formula; space group; system; method; remark; result
hydroxylated monoclinic HfO2(-111), with 2.3 terminal OH and 2.3 bridging OH per nm²; -; reaction O-H* + SiI4 → O-SiI3* + HI (first ligand exchange), calculated in a cell of 1.31 square nanometers; HSE06-D3(BJ)//r2SCAN+rVV10; "the reference surface relaxed to a lower form; the surface rearranged as it relaxed"; "calculated HOMO–LUMO gap of the thin slab before reaction (including surface states) 5.86 eV; highest occupied level of the slab relative to the vacuum level before the reaction -7.53 eV; slab LUMO energy relative to vacuum before the reaction step -1.67 eV; calculated E_LUMO − E_HOMO of the thin slab after the step (surface states counted, any volatile product removed) 4.53 eV; vacuum-aligned highest occupied eigenvalue of the slab in the final state without any gas-phase product -7.31 eV; vacuum-aligned lowest empty level of the slab after reaction and purge of any gaseous product -2.77 eV"
amorphous oxide of In and Ga in the atomic ratio 3:1; -; "In atom (bonded to 6 O; 3.71 Å from the defect) at an O vacancy holding two H (charge +2; as one H on metal and a hydroxyl; the missing O was bonded to 2 In and 2 Ga; nearest metals Ga at 1.8 Å, In at 2.4 Å, Ga at 2.4 Å, In at 2.4 Å and Ga at 3.4 Å)"; LAK on r2SCAN geometries; "such values missed their lab check, which had only other elements; a learned potential made the glass"; nuclear quadrupole interaction constant C_Q(¹¹⁵In) -280 MHz
gaseous B(NH2)3; -; name: triaminoborane; binary-encounter-Bethe (BEB) theory on G0W0 levels//ωB97X-D3(BJ); not checked against measurements; "σ_ion (total, electron impact, 70 eV) 10.4 Å²; σ_ion (total, electron impact, 100 eV) 10.2 Å²; σ_ion (total, electron impact, 200 eV) 8.21 Å²; σ_ion (total, electron impact, 500 eV) 4.87 Å²; σ_ion (total, electron impact, 1000 eV) 2.96 Å²"
Ti(OiPr)4 adsorbed on bare Ti(0001); -; molecular adsorbate, areal density 0.64 nm⁻²; r2SCAN+rVV10; "partly dissociated, with a bond stretched by over 18%; the slab's magnetism is unchecked; the slab's magnetism is probably much exaggerated; at best metastable, as a reacted form is lower in r2SCAN+rVV10"; "shortest adsorbate–surface O–Ti distance 2.05 angstrom; shortest adsorbate Ti–surface Ti bond length 2.37 angstrom; largest Ti-O bond length change upon adsorption 0.370 angstrom; largest C-O bond length change upon adsorption 0.047 angstrom; largest C-H bond length change upon adsorption 0.017 angstrom"
β-Si3N4(0001) with 6.0 NH2 and 6.0 NH per nm²; -; band of the symmetric N-H stretch of NH2 bonded to Hf and N (one mode per cell) at the reacting site after the step N-HfCl3* + N2H4 → N-HfCl2(NHNH2)* + HCl (earlier: HfCl4 binds at N-H and loses Cl as HCl), 1.5 nm² cell; PBEsol; "such values missed their lab check in r2SCAN+rVV10; the product may have lower forms"; ω_harm 3297 cm-1
a single Zn adatom at a close-packed step of Rh(100); -; -; transition-state theory on PBEsol; the same calculation in r2SCAN+rVV10 missed its lab check on barriers; "step-edge diffusion hop rate per path along the lower side of the step at 25 °C 18000 s⁻¹; step-edge diffusion hop rate per path along the lower side of the step at 100 °C 860000 s⁻¹; step-edge diffusion hop rate per path along the lower side of the step at 250 °C 7.2e+07 s⁻¹; step-edge diffusion hop rate per path along the lower side of the step at 400 °C 8.3e+08 s⁻¹"
Cl-doped rutile GeO2 (P42/mnm) with 3.12% of the O sites substituted (2.2×10²¹ cm⁻³); -; neutral dopants on a regular lattice, r2SCAN cell of the dopant-free crystal, SOC off; r2SCAN; not checked against measurements; Fermi level position above the CBM (pristine host, same electron density, compensating jellium) 1.572 eV
α-Al2O3; R-3c; Ca on Al's site next to Zr on Al's site, charge +1, spin 1/2, about C1 symmetry, nucleus: O with 4 Al at 1.87 to 2.19 Å and 1 O at 2.12 Å, with the most spin; HSE06; -; "oxygen-17 hyperfine interaction tensor eigenvalue closest to zero 21.3 MHz; principal component of A(¹⁷O) with the second-largest magnitude 21.5 MHz; ¹⁷O HFC principal value Aii (greatest in magnitude) -221 MHz; core-polarization contribution to the ¹⁷O isotropic hyperfine coupling constant 68.1 MHz"